First-principles data

Compound; Case; Theory; Remark; Result
TiF4 adsorbate on the (101) surface of α-cristobalite SiO2 with a single silanol coverage of 4.9 per nm²; molecular adsorbate, areal density 0.61 nm⁻²; r2SCAN+rVV10; -; "slab deformation energy 0.38 eV; molecular deformation energy on adsorption 0.77 eV; interaction energy of the deformed adsorbate and surface -2.24 eV; Ec^nl contribution to E_ads -0.21 eV; adsorption ΔZPE 0.03 eV; highest adsorbate harmonic frequency 757 cm-1"
3-hexyne adsorbed on Si(100)-(2×1), with one Cl on each dimer atom; molecular adsorbate, areal density 0.85 nm⁻²; r2SCAN+rVV10; at best metastable, as a reacted form is lower in r2SCAN+rVV10; "slab deformation energy 0.00 eV; molecular deformation energy on adsorption 0.00 eV; interaction energy of the deformed adsorbate and surface -0.40 eV; Ec^nl contribution to E_ads -0.27 eV"
atomic O adsorbed on bare WC(0001), ending in W; coverage 1.14 per nm²; r2SCAN+rVV10; -; "slab deformation energy 0.08 eV; interaction energy of the deformed adsorbate and surface -7.83 eV; Ec^nl contribution to E_ads -0.12 eV; adsorption ΔZPE 0.09 eV; highest adsorbate harmonic frequency 573 cm-1"
atomic Cl adsorbed on fluorinated rutile GeO2(110), with 5.6 terminal F and 5.6 bridging F per nm²; coverage 0.93 per nm²; r2SCAN+rVV10; -; "slab deformation energy 0.00 eV; interaction energy of the deformed adsorbate and surface -0.20 eV; Ec^nl contribution to E_ads -0.10 eV; adsorption ΔZPE 0.01 eV"